With r2SCAN+rVV10, we obtain for the band of the rock of SiH3 bonded to Si (2 modes per cell) at the reacting site after the step SiH4(g) → SiH3* + H* (at an adatom and the nearest rest atom (bare Si and bare Si)) on clean Si(111)-2×2 with adatoms (1.5 nm² per periodic cell) (remark: the product may have lower forms) a harmonic freq. (intensity-weighted avg.) of 517 cm^-1 and a harmonic wavenumber with deuterium substituted for hydrogen of 419 cm^-1.